r2SCAN predicts that Ba2Pd4GaSb3 [P-4m2] has a real dielectric function ε_1(633 nm) of -5.4 and an imaginary part of the relative permittivity at 633 nm of 8.7.
r2SCAN gives cubic Nb-Mn-Fe compound NbMn4Fe [No. 216] a real dielectric function ε_1(633 nm) of 0.89 and an imaginary part of the relative permittivity at 633 nm of 34.
r2SCAN predicts that orthorhombic Sr-Cu-In compound SrCuIn4 [No. 63] has a real dielectric function ε_1(633 nm) of -19 and an imaginary part of the relative permittivity at 633 nm of 22.
r2SCAN predicts that Sc3Cu2Ga2 [Immm] has a real dielectric function ε_1(633 nm) of -5.3 and an imaginary part of the relative permittivity at 633 nm of 13.
r2SCAN gives Ba2PdZn6Ga [R-3m] a real dielectric function ε_1(633 nm) of -6.2 and an imaginary part of the relative permittivity at 633 nm of 17.
r2SCAN predicts that tetragonal calcium platinum phosphide (Ca2Pt4P3) [No. 119] has a real dielectric function ε_1(633 nm) of 1.7 and an imaginary part of the relative permittivity at 633 nm of 14.
r2SCAN gives hexagonal Lu-Ni-Ga compound Lu3NiGa5 [No. 189] a real dielectric function ε_1(633 nm) of 4.1 and an imaginary part of the relative permittivity at 633 nm of 26.
r2SCAN predicts that VPtB [Cmcm] has a real dielectric function ε_1(633 nm) of -1.2 and an imaginary part of the relative permittivity at 633 nm of 27.
r2SCAN+rVV10 predicts that orthorhombic Mg-Zn-Bi compound Mg2ZnBi2 [No. 72] has a real dielectric function ε_1(633 nm) of 23 and an imaginary part of the relative permittivity at 633 nm of 23.
r2SCAN gives trigonal Y3P2S [No. 164] a real dielectric function ε_1(633 nm) of 6.3 and an imaginary part of the relative permittivity at 633 nm of 1.4.
r2SCAN predicts that hcp Mg [No. 194] has a real dielectric function ε_1(633 nm) of -33 and an imaginary part of the relative permittivity at 633 nm of 8.2.
r2SCAN gives BaPt3Ge3 [Pm-3n] a real dielectric function ε_1(633 nm) of -7.7 and an imaginary part of the relative permittivity at 633 nm of 11.
r2SCAN predicts that tetragonal Nb-Ir-Au compound Nb2Ir2Au [No. 127] has a real dielectric function ε_1(633 nm) of 8.1 and an imaginary part of the relative permittivity at 633 nm of 23.
r2SCAN gives tetragonal Mg-Pd-Cu compound MgPd6Cu [No. 123] a real dielectric function ε_1(633 nm) of -11 and an imaginary part of the relative permittivity at 633 nm of 18.
r2SCAN gives monoclinic cobalt aluminum silicide (CoAl2Si2) [No. 12] a real dielectric function ε_1(633 nm) of 9.2 and an imaginary part of the relative permittivity at 633 nm of 27.
r2SCAN+rVV10 gives tetragonal Ag2AuAsSe4 [No. 82] a real dielectric function ε_1(633 nm) of 8.9 and an imaginary part of the relative permittivity at 633 nm of 3.8.